DFT results

Within r2SCAN+rVV10, the etch step (*Si)3CH + H(g) → (*Si)2CH2 + *Si• (H• breaking the C-Si back bond, from the C side) on 4H-SiC(000-1), with one H on each top C atom (0.98 nm² cell) (remark: on the hexagonally stacked one of this polytype's two terraces) is found to have a C-H distance at the transition state (a bond that the reaction forms) of 1.28 Å, a carbon–silicon separation in the transition state for the bond that breaks of 2.04 Å and a lower bound on the wavenumber of the unstable (imaginary) mode at the TS of 736 cm^-1.

Within r2SCAN+rVV10, the reaction CH3* + H* → CH4(g) (recombinative desorption) at an adatom and the nearest rest atom (Ge-CH3 and Ge-H) on otherwise bare Ge(111) (2×2) adatom surface (1.66 nm² slab cell) is found to have a transition-state interatomic distance of the C–H bond made in the reaction of 1.64 Å, a R(Ge-C) in the transition-state geometry, bond broken of 2.53 Å, a R(Ge-H) in the transition-state geometry, bond broken of 1.72 Å and a νi(TS), lower bound of 1150 cm^-1.